## Ga2Al2SbAs3 in R3m
PBE+D3(BJ) results
remark: doubtful: it includes the strain energy of another functional's geometry
ΔEf: -0.28 eV/atom

## HCrO2 in Pm
RPBE results
total magnetic moment per atom: 0.00 μ_B/atom

## PbMgCu4 in P-6m2, 10 GPa
DFT-PBEsol results
average volume per atom: 13.8 A^3/atom

## PdPt3Ge2Si2 in Pm
PET-OMAD-S (machine-learned potential) results
remark: without LO-TO splitting
maximum zone-center phonon frequency (no LO-TO splitting): 375 cm-1